DFT results

With bond-order (force field), we obtain for Cd6Te5Se (I222) (remark: doubtful: it relaxed to a cell whose proportions differ from the given one's by over 8%) an incompressibility of 44 GPa.

With GGA-PBEsol, we obtain for PbCd$_3$Se$_2$Te$_2$ (Amm2) an incompressibility of 39 GPa.

With MACE-MPA-0 (machine-learned potential), we obtain for Cu2Ru3O8 (C2/m) (remark: doubtful: it relaxed to a cell whose proportions differ from the given one's by over 8%) an incompressibility of 108 GPa.

With PET-OMat-S (machine-learned potential), we obtain for manganese iron nickel arsenide (Mn$_8$Fe$_3$NiAs$_4$) (P$\bar{4}$3m) an incompressibility of 168 GPa.